Ca2SiSe4 in Pnma, Li on Ca's site, site 4c at 0.23 0.25 0.48, in the growth that favours it most / r²SCAN+rVV10 with HSE06 band edges (remark: further charges may be stable) / formation energy at the VBM for charge state +1: 1.43 eV / formation energy at the VBM for charge state 0: 0.83 eV / formation energy at the VBM for charge state -1: 1.65 eV